| formula | symmetry | system | method | remark | result |
|---|---|---|---|---|---|
| alpha-aluminum oxide | - | P_O, defect charge +5, off-center P resembling an interstitial next to a vacancy, scattering by free carriers excluded, 1e20 defects per cm³, mean over crystal directions | HSE06 (partly with r2SCAN force constants) + T-matrix and Boltzmann transport | the same calculation in r2SCAN missed its lab check on dopants that give free carriers | lattice thermal conductivity at room temperature with defect scattering from the mass difference only 36.4 W/m·K |
| the reaction C2H5* → C2H4* + H* on Al/Co-terminated CoAl(110) | - | - | rev-vdW-DF2 | not checked against measurements | ΔE of reaction with adsorbates at infinite separation -0.72 eV |
| bixbyite indium(III) oxide | - | Si_In–O_i center, q = 0, S = 1/2, 6-fold coordinated In site with a mean O–In distance of 2.19 Å, approximate C1 symmetry | PBEsol on HSE06 geometries | this charge is never the stable one | combined contribution of all indium atoms to the net spin magnetisation -0.01 electrons; combined contribution of all oxygen atoms to the net spin magnetisation 1.00 electrons; combined contribution of all silicon atoms to the net spin magnetisation 0.01 electrons |
| SrPd2As2 | I4/mmm, No. 139 | at the r2SCAN equilibrium geometry | HSE06 | - | areal ballistic conductance for transport normal to the (001) plane 0.572 ×10¹⁵ S/m²; areal ballistic conductance for transport normal to the (100) plane 0.461 ×10¹⁵ S/m²; areal ballistic conductance for transport normal to the (110) plane 0.457 ×10¹⁵ S/m²; areal ballistic conductance for transport normal to the (101) plane 0.476 ×10¹⁵ S/m²; areal ballistic conductance for transport normal to the (111) plane 0.464 ×10¹⁵ S/m² |